Calculated properties

When an iron-on-silicon substitution in 3C-SiC (defect density 1e20 cm-3, -1 charge state, 5 unpaired spins, electron-phonon scattering not included) is calculated with r2SCAN + T-matrix and Boltzmann transport (remark: this method missed its lab check on dopants that give free carriers; the defect's scattering is probably a little low; leaves out scattering by the defect's spin or reorientation; may not be converged in the phonon mesh), the κ$_L$ reduction at 300 K is 48 % and the added lattice thermal resistivity Δ(1/κ$_L$) at 300 K is 1.8 m K/kW.
We ran HSE06 (partly with r2SCAN force constants) + T-matrix and Boltzmann transport on a titanium-on-boron substitution in zinc-blende BP in F$\bar{4}$3m (defect charge +1, Ti in a relaxed off-site position, scattering by free carriers excluded, 1e20 defects per cm³) (remark: the same calculation in r2SCAN missed its lab check on dopants that give free carriers; from a small supercell, whose images affect the defect strongly) and found that its κ$_L$ reduction at 300 K is 70 % and its added lattice thermal resistivity Δ(1/κ$_L$) at 300 K is 4.4 m K/kW.